| Formula | Case | Functional | Remark | Result |
|---|---|---|---|---|
| amorphous SiO2 with 4.1 Si-CH3 per nm² | one impact of a neutral 25 eV H atom, incidence angle 0° from the normal, closest approach of the incident line 0.98 Å to H 1.2 Å up and 1.54 Å to H 1.4 Å up from the top, substrate temperature 0 K, depths taken below the uppermost host atom, with negative values above it | r2SCAN molecular dynamics | the slab is thin for this impact; one trajectory, not a mean; a learned potential made the glass | depth of the projectile at t = 5.7 fs -0.12 Å; depth of the projectile at t = 6.6 fs 0.51 Å; depth of the projectile at t = 11.2 fs 3.66 Å; depth of the projectile at t = 15.9 fs 6.78 Å; depth of the projectile at t = 17.5 fs 7.70 Å; depth of the projectile at t = 19.3 fs 8.48 Å |
| rutile-phase SnO2(110), bare | recoil ejection of O from the surface, outermost O atom held by 2 O-Sn bonds to the surface, recoil direction 25° from the outward normal with random open azimuth, 1.29 nm² cell, 0 K | r2SCAN molecular dynamics | not checked against measurements; not converged with the k-mesh | threshold recoil energy 6.39 eV; recoil threshold in units of the frozen-atom removal energy 1.16 |